Within r2SCAN, Ni6CuGa5 [Cmmm] is found to have a distance between the nearest nickel and gallium atoms of 2.43 Å and a distance between the nearest nickel and copper atoms of 2.50 Å.
Within r2SCAN+U, Ba3PbFe2O9 [P-3m1] is found to have a distance between the nearest iron and oxygen atoms of 1.95 Å, a distance between the nearest lead and oxygen atoms of 2.15 Å and a distance between the nearest barium and oxygen atoms of 2.84 Å.
Within r2SCAN, Ba1 Mg9 Zn3 [C2/m, #12] is found to have a distance between the nearest magnesium and zinc atoms of 2.81 Å, a shortest Zn–Zn bond length of 2.81 Å, a shortest Mg–Mg bond length of 2.98 Å and a distance between the nearest barium and magnesium atoms of 3.60 Å.
Within r2SCAN+rVV10, C₁₀H₇Cu₃I₂N₂S [C2/m, #12] is found to have a distance between the nearest carbon and hydrogen atoms of 1.08 Å, a distance between the nearest carbon and nitrogen atoms of 1.34 Å, a shortest C–C bond length of 1.39 Å, a distance between the nearest carbon and sulfur atoms of 1.73 Å, a distance between the nearest copper and nitrogen atoms of 1.94 Å and a shortest Cu–Cu bond length of 2.56 Å.